compound & space group & case & theory & result \\
\hline
ordered Mg$_{0.75}$Hg$_{0.25}$Se$_{0.25}$Te$_{0.75}$ & R3m & - & PET-OMat-S (machine-learned potential) & ΔE$_f$ -0.75 eV atom⁻¹ \\
HfZrO4 & P-4m2 & at 6 GPa & DFT-PBE & volume change -3.226 % \\